Simulation summary

With DFT-PBEsol, we obtain for molybdenum as a solute on the (111) face of Ir [No. 225] (unreconstructed, with the B step (close-packed, with a triangular microfacet), on the vicinal (332) surface with terraces 12.5 Å wide, one Mo per 8.1 Å of step, with Mo in place of a step-edge Ir atom) (remark: converged only to about 0.04 eV) a change in the work function from the clean surface's of 0.03 eV.